Computed values

bare (001) surface of the monoclinic polymorph of ZrO2, ordered monolayer of C6H6O (R-OH → RO* + H*, R = phenyl, H* on a surface anion), coverage 2.48 molecules nm⁻², 2 per surface cell
functional: r2SCAN+rVV10 on rev-vdW-DF2 geometries
remark: not checked against measurements; the surface may rebuild to a lower form
energy change per molecule on reaction of the gas with the uncoated surface (negative if energy is released): -2.37 eV

clean nickel (111) surface, ordered monolayer of C6H6O (R-OH → RO* + ½ H2, R = phenyl), coverage 4.81 molecules nm⁻², 2 per surface cell
functional: BEEF-vdW on rev-vdW-DF2 geometries
remark: not checked against measurements
energy change per molecule on reaction of the gas with the uncoated surface (negative if energy is released): -0.37 eV
bare-substrate work function: 5.28 eV

bare tetragonal SrTiO3(001), TiO2-ended, ordered monolayer of the sulfonic acid C18H38O3S (R-SO3H → RSO3* + H*, R = octadecyl, H* on a surface anion), 4.95 molecules per nm², 3 per cell
functional: r2SCAN+rVV10 on rev-vdW-DF2 geometries
remark: not checked against measurements
energy change per molecule on reaction of the gas with the uncoated surface (negative if energy is released): -3.82 eV

clean aluminum (111) surface, ordered monolayer of the thiol C4H10S (R-SH → RS* + ½ H2, R = butyl), coverage 3.63 molecules nm⁻², 1 per surface cell
functional: BEEF-vdW on rev-vdW-DF2 geometries
remark: not checked against measurements; a thicker slab binds a little more weakly
energy change per molecule on reaction of the gas with the uncoated surface (negative if energy is released): -1.29 eV

unfunctionalized AlN(10-10), ordered monolayer of the thiol C6HF5S (R-SH → RS* + H*, R = pentafluorophenyl, H* on a surface anion), coverage 4.32 molecules nm⁻², 2 per surface cell
functional: optB88-vdW on rev-vdW-DF2 geometries
remark: not checked against measurements
energy change per molecule on reaction of the gas with the uncoated surface (negative if energy is released): -3.36 eV

clean platinum (111) surface, ordered monolayer of the alkyne C8H6 (R-C≡CH → RCC* + ½ H2, R = phenyl), coverage 5 molecules nm⁻², 2 per surface cell
functional: r2SCAN+rVV10 on rev-vdW-DF2 geometries
remark: not checked against measurements; includes a rearrangement of the surface
energy change per molecule on reaction of the gas with the uncoated surface (negative if energy is released): -1.97 eV

hydroxylated monoclinic HfO2(-111) with 2.3 terminal and 2.3 bridging OH per nm², ordered monolayer of the silanetriol C18H40O3Si (O-H* + R-Si(OH)3 → O-Si(OH)2R* + H2O, R = octadecyl), coverage 2.29 molecules nm⁻², 1 per surface cell
functional: optB88-vdW on rev-vdW-DF2 geometries
remark: not checked against measurements; the silanes aren't cross-linked; protons moved, so the layer isn't quite the equation's product; includes a rearrangement of the surface
energy change per molecule on reaction of the gas with the uncoated surface (negative if energy is released): -3.68 eV

unfunctionalized RuAl(110), ordered monolayer of the alkyne C12H5F17 (R-C≡CH → RCC* + ½ H2, R = 1H,1H,2H,2H-perfluorodecyl), coverage 3.19 molecules nm⁻², 2 per surface cell
functional: BEEF-vdW on rev-vdW-DF2 geometries
remark: not checked against measurements; r2SCAN+rVV10's magnetism here may be an artefact
energy change per molecule on reaction of the gas with the uncoated surface (negative if energy is released): -2.56 eV
bare-substrate work function: 4.91 eV

bare (001) surface of the monoclinic polymorph of WO3, ordered monolayer of the thiol C6HF5S (R-SH → RS* + H*, R = pentafluorophenyl, H* on a surface anion), coverage 1.84 molecules nm⁻², 1 per surface cell
functional: r2SCAN+rVV10 on rev-vdW-DF2 geometries
remark: not checked against measurements; protons moved, so the layer isn't quite the equation's product
energy change per molecule on reaction of the gas with the uncoated surface (negative if energy is released): -1.05 eV

pristine (10-10) surface of wurtzite ZnO, ordered monolayer of the phosphonic acid C12H11O3P (R-PO(OH)2 → RPO3H* + H*, R = biphenyl-4-yl, H* on a surface anion), coverage 3.98 molecules nm⁻², 2 per surface cell
functional: BEEF-vdW on rev-vdW-DF2 geometries
remark: not checked against measurements; protons moved, so the layer isn't quite the equation's product
energy change per molecule on reaction of the gas with the uncoated surface (negative if energy is released): -3.09 eV